formula	symmetry	functional	remark	energy of mixing from RuCu and RuAg in the R-3m structure [meV/atom]
Ru₂CuAg	#10	DFT (PBE)	doubtful: it includes the strain energy of another functional's geometry	31.95